Q: What does r2SCAN+rVV10 give for 1T-palladium diselenide?
A: The DOS within ~0.2 eV of EF is 0.383 states/eV per atom and the avg. Fermi velocity vF is 5.489 10⁵ m/s.

Task: estimate the GGA-PBEsol result for SrMgHfPt2 in I-4m2.
Answer: electrical resistivity at 300 K 30 μΩ cm

Task: estimate the DD-RSH-CAM result for MgCd2ZnSe4 in Pm.
Answer: theoretical band-gap energy 2.6 eV

Task: estimate the DFT-LDA result for Zn2PtMg3 in No. 123 (on the lattice of Mg3PtAu2).
Answer: DOS within ~0.2 eV of EF 0.293 states/eV per atom

Q: What does r²SCAN give for Ag3Zr6TiHf2 in No. 65?
A: The mean bond length at the Ti site for 12-fold coordination is 3.102 Å.

Q: What does GGA-PBEsol give for KSeO2Cl in No. 11?
A: The bulk elastic modulus is 11 GPa.

Q: What does AM05 give for LiZrSi in No. 187?
A: The DOS within ~0.2 eV of EF is 0.634 states/eV per atom and the avg. Fermi velocity vF is 2.649 10⁵ m/s.

Task: estimate the GGA-PBEsol result for Lu2NS in No. 160 (on the lattice of Sc2NS).
Answer: DOS within ~0.2 eV of EF 0.346 states/eV per atom, avg. Fermi velocity vF 4.661 10⁵ m/s, ħω_p (directional average) 3.996 eV, bare in-plane plasma frequency ωp,ab 4.675 eV, intraband plasma energy for polarisation parallel to the c axis 2.047 eV and orientation-averaged ρλ product 15.92 10⁻¹⁶ Ω m²

Task: estimate the GGA-PBEsol result for AuPtSc in No. 107.
Answer: lowest ω_opt(Γ) (< 0 if imaginary) 90.00 cm⁻¹

Task: estimate the GGA-PBEsol result for Al4GaN2P3 in No. 119.
Answer: enthalpy of formation -0.7 eV/atom

Task: estimate the optB88-vdW result for BiZnHf in No. 139 (on the lattice of TiZnBi).
Answer: DOS within ~0.2 eV of EF 0.428 states/eV per atom

Task: estimate the HSE result for Ti3W in Pm-3n.
Answer: theoretical band-gap energy 0.0 eV

Task: estimate the DD-RSH-CAM result for CdPb2S3 in No. 71 (+4.5% biaxial strain in the (001) plane).
Answer: theoretical min. direct gap 1.654 eV

Q: What does r2SCAN+rVV10 give for RuCo5 in Cmmm?
A: The enthalpy of formation is 0.1 eV/atom.

Task: estimate the HSE result for Ag3YGe in No. 99.
Answer: DOS within ~0.2 eV of EF 0.402 states/eV per atom

Task: estimate the DFT-LDA result for InScYN3 in No. 156 (-3% biaxial strain in the (0001) plane).
Answer: theoretical band-gap energy 0.8 eV

Q: What does GGA-PBEsol give for ordered HgSe0.5Te0.5 in No. 156?
A: The volume per atom is 32 Å^3/atom.

Q: What does r²SCAN give for AgPd in No. 187?
A: The basal-plane resistivity scaling figure of merit (ρ0λ) is 8.087 10⁻¹⁶ Ω m², the c-axis resistivity–mean free path product is 13.16 10⁻¹⁶ Ω m² and the total energy with respect to the CuPt structure type is 10.64 meV per atom.

Q: What does GGA-PBEsol give for SnPbSSe in No. 8 (remark: without LO-TO splitting)?
A: The ω_max(Γ) is 244 cm⁻¹.

Task: estimate the GGA-PBEsol result for RhIr3Mn2Ta2 in No. 69.
Answer: TaMnIr2–TaMnRh2 mixing energy (P4/mmm endmembers as reference) -2.770 meV per atom, ν_VRH 0.273, vL (polycrystal) 5.310 km/s, transverse sound velocity vt of the polycrystalline aggregate 2.967 km/s and Debye temperature from elastic wave velocities 407.4 K

Task: estimate the HSE12s+SOC result for NiCuYP2 in No. 119 (on the lattice of CaCuNiP2).
Answer: theoretical band-gap energy 0.0 eV

Task: estimate the M06-SX result for In2AlP2As in I-4m2 (+1.6% biaxial strain in the (001) plane, other dimensions held).
Answer: theoretical band-gap energy 1.6 eV

Task: estimate the GGA-PBEsol result for Zn2MgPBr3 in No. 6 (remark: without LO-TO splitting).
Answer: ω_max(Γ) 398 cm⁻¹

Task: estimate the HISS+SOC result for Ca2RbO6At in No. 148.
Answer: effective mass of electrons 0.72 m₀